First-principles data

## nickel monosilicide (Pnma), vanadium interstitial
PBEsol on r²SCAN geometries results
remark: not checked against measurements; it pushes an atom of Ni off its site
solution energy (against bulk V): 1.88 eV

## the reaction CH4* → CH3* + H* on Mo(321) precovered with 7.2 CH3 per nm², 1.11 nm² cell
rev-vdW-DF2 results
remark: the search may have missed a lower arrangement of the layer
C-H distance in the transition state (breaking bond): 1.43 Å
magnitude of the transition state's imaginary frequency (rigid slab): 943 cm-1
net Bader charge on the adsorbate in the transition state: -0.33 e
zero-point correction to the forward barrier: -0.11 eV